NNaSn(112̄0) surface (P6₃mc), thickness t = 8.3 Å
functional: HSE06 hybrid DFT
theoretical energy band gap: 1.18 eV